1. K2Sr3I8 in C2/m, monoclinic: r²SCAN+rVV10 Sr–I nearest-neighbor distance 3.23 Å, K–I nearest-neighbor distance 3.48 Å
2. Pr7C3Br10 in P-1: r²SCAN+rVV10 dNN(C–C) 1.39 Å, Pr–C nearest-neighbor distance 2.30 Å, Pr–Br nearest-neighbor distance 2.91 Å
3. Ba3As2 in R-3c, rhombohedral: r²SCAN+rVV10 Ba–As nearest-neighbor distance 3.24 Å
4. CaAg3In3 in Pmmn, orthorhombic: r2SCAN meta-GGA Ag–In nearest-neighbor distance 2.74 Å, Ca–Ag nearest-neighbor distance 3.41 Å